r2SCAN+U predicts that CaCrF₅ (#19) has a formation energy from the elements of -3.54 eV atom⁻¹.